(2,4-dimethylpentadienyl)(ethylcyclopentadienyl)ruthenium adsorbed on a full inhibitor layer of acetic acid (bound by AcOH + OH* → C2H3O2* + H2O; 3.4 per nm²), less one molecule per cell, on amorphous SiO2 surface bearing 4.1 OH groups per nm² (1.45 nm² cell, gas at 10 Pa) was studied in transition-state theory on ωB97M-V//r2SCAN+rVV10 (remark: not checked against measurements; one patch of a glass that a learned potential made; the slab has a lower form; with estimated vibrations), where its log10 of the equilibrium fractional coverage by the intact molecule, ignoring reactions (250 °C) equals -7.3.